Computed values

r2SCAN+rVV10 gives bare m-ZrO2(001) + 16.8 HF(ads)/nm² in a rearranged geometry (cell area 1.07 nm²) (remark: a rebuilt layer, which a real surface needn't reach) a Bader charge state (average net charge) of newly added H attached to 1 O of 0.65 e and a mean H-O bond length for added H bonded to 1 O of 0.977 Å.

DFT-r2SCAN gives an O atom (bonded to 3 Ga; 2.68 Å from the defect) at two interstitial H from a split H2 (charge 0; as one H on metal and a hydroxyl; the metals nearest to either H are Zn at 1.7 Å, Zn at 1.7 Å, Zn at 2.3 Å, Ga at 2.4 Å and Ga at 2.6 Å) in low-density non-crystalline InGaZnO4 (mass density 5.53 g/cm³) (remark: such values missed their lab check; a learned potential made the glass) a ¹⁷O C_Q of 4.33 MHz and an EFG tensor asymmetry of 0.63.

r2SCAN+rVV10 predicts that wurtzite GaN with Nd on 33.3% of the cation sites (stress-free, one quasi-random Ga32Nd16N48 cell) (remark: not checked against measurements) has an ε_⊥^S (static, E ⊥ c) of 13.71 and a static dielectric constant parallel to c at constant strain, ε_∥^S of 16.50.

collision theory for hard spheres 5 Å across predicts that the vapor-phase conversion of IrCl3 and AlH(CH3)2 into IrHCl2 and Al(CH3)2Cl by exchange of ligands (remark: not checked against measurements; no saddle was found, and the real rate may be far lower; one step's saddle wasn't found in DFT) has a common logarithm of an upper bound on the second-order rate coefficient in cm³ molecule⁻¹ s⁻¹ at 100 °C in the infinite-pressure limit of -9.5, a common logarithm of an upper bound on the second-order rate coefficient in cm³ molecule⁻¹ s⁻¹ at 200 °C in the infinite-pressure limit of -9.4, a common logarithm of an upper bound on the second-order rate coefficient in cm³ molecule⁻¹ s⁻¹ at 300 °C in the infinite-pressure limit of -9.4 and a common logarithm of an upper bound on the second-order rate coefficient in cm³ molecule⁻¹ s⁻¹ at 400 °C in the infinite-pressure limit of -9.4.